We ran PBEsol on BaPdRuSiGe (C222) (superlattice, 2/2 stacking) and found that its V/N is 20.4 Å3/atom.

We ran PBEsol on VWO4 (Pmn21) (superlattice, 2/2 stacking) (remark: doubtful) and found that its V/N is 11.2 Å3/atom.